Calculated properties

ordered MgAl₀.₂₅In₀.₇₅ (R3̄m) was studied in PET-MAD-S 1.6 (machine-learned potential), where its formation enthalpy equals -0.07 eV per atom.
A freestanding sheet of RuOCl₂ (Immm) (1-layer) was studied in LDA (remark: doubtful: it includes the strain energy of another functional's geometry), where its formation enthalpy equals -0.99 eV per atom.
MoReS₂Se₂ (Cm) was studied in optB88-vdW (remark: doubtful: it includes the strain energy of another functional's geometry), where its formation enthalpy equals -0.56 eV per atom.
Within PBEsol, K2NaAlAsP (Ima2) (remark: doubtful: it includes the strain energy of another functional's geometry) is found to have a formation enthalpy of -0.55 eV per atom.
ordered Mg₀.₅Cd₀.₅S (R3m) was studied in r2SCAN, where its formation enthalpy equals -1.22 eV per atom.
Within PBE, TaNb₂WO₈ (Cmm2) (remark: doubtful: it includes the strain energy of another functional's geometry) is found to have a formation enthalpy of -2.41 eV per atom.
Within LAK, Li₃VS₄ (P4̄3m) is found to have a formation enthalpy of -1.32 eV per atom.
Within PBEsol, a freestanding sheet of Ba₄ZrSn₃P₄Cl₄ is found to have a formation enthalpy of -1.11 eV per atom.
Within r2SCAN, NaTh₃ (Pm3̄m) is found to have a formation enthalpy of 0.39 eV per atom.
Within LDA, a freestanding sheet of SnSSe (P3m1) (1-layer) is found to have a formation enthalpy of -0.37 eV per atom.
LaY₃O₄I₄ (I4mm) was studied in SevenNet-l3i5+D3(BJ) (machine-learned potential), where its formation enthalpy equals -2.93 eV per atom.
Within rev-vdW-DF2, a freestanding sheet of ordered GeS₀.₅Se₀.₅ (Pmc2₁) (1-layer) is found to have a formation enthalpy of -0.19 eV per atom.
A freestanding sheet of ZrSnS₄ (P2/m) (1-layer) was studied in MACE-MPA-0+D3(BJ) (machine-learned potential), where its formation enthalpy equals -0.94 eV per atom.
Within r²SCAN+D4, InGaS2 (P63mc) is found to have a formation enthalpy of -0.76 eV per atom.
Within PBE, ordered Ta₀.₅Nb₀.₅N (Imm2) is found to have a formation enthalpy of -1.17 eV per atom.
A freestanding sheet of vulcanite (copper monotelluride) (1-layer) was studied in PBE+D3, where its formation enthalpy equals 0.10 eV per atom.
Within SevenNet-0 (machine-learned potential), CdZn2O3 (Imm2) is found to have a formation enthalpy of -1.31 eV per atom.
CdMg3Se2Te2 (Cmm2) was studied in PBE+D3(BJ) (remark: doubtful: it includes the strain energy of another functional's geometry), where its formation enthalpy equals -0.83 eV per atom.
LaScY₂O₆ (Cm) was studied in MACE-MPA-0+D3(BJ) (machine-learned potential), where its formation enthalpy equals -3.66 eV per atom.
Within r2SCAN, Mo₃CrN₄ (P3̄m1) (remark: doubtful: it includes the strain energy of another functional's geometry) is found to have a formation enthalpy of -0.49 eV per atom.
A freestanding sheet of ordered In₀.₇₅Ga₀.₂₅Se (Pm) (1-layer) was studied in optB88-vdW, where its formation enthalpy equals -0.46 eV per atom.
YSc₅N₆ (C2/m) was studied in LDA (remark: doubtful: it includes the strain energy of another functional's geometry), where its formation enthalpy equals -2.49 eV per atom.
θ-aluminum oxide was studied in PBEsol (remark: doubtful: it includes the strain energy of another functional's geometry), where its formation enthalpy equals -3.08 eV per atom. As measured, Al2O3 (corundum (α), R-3c) has a formation enthalpy of -399.09 kcal/mol (298 K).
ordered Ta₀.₅Nb₀.₅MoAs₄ (P1) was studied in optB88-vdW (remark: doubtful: it includes the strain energy of another functional's geometry), where its formation enthalpy equals -0.31 eV per atom.